Cr2TiW2N5 (chromium titanium tungsten nitride) in P-6m2, #187, P-6m2 ordering, 0% unlike pairs; PET-OMat-S (machine-learned potential); energy relative to the P3m1 ordering with 10% unlike pairs: 1.519 meV per atom